Calculated properties

Task: estimate the HSE06@PBE result for Ga2AsCl (space group Pmn21).
Answer: theoretical band gap 1.5 eV

Task: estimate the DFT (PBE) result for InSbS4 (space group Cmmm) (at 8 GPa).
Answer: theoretical band gap 0.0 eV